compound; case; functional; remark; result
N-on-O substitutional defect near the amorphous Al2O3/amorphous InGaZn4O7 heterointerface; 2.3 Å into the amorphous Al2O3 from interface 1, at a site bonded to 4 Al; HSE06; one site in one model; "spin-only total magnetic moment of the supercell, charge state +1 0.00 μB; d(N–O), shortest bond of the N atom, q = +1 1.489 Å; IAO charge of the N atom, charge state +1 -0.75 e"
gallium monoarsenide (GaAs); Ga_i, in its lowest form at each charge; HSE06; -; principal value of the isotropic elastic dipole tensor, P, for q = +1 and EF = E_VBM (positive = expansive) 9.5 eV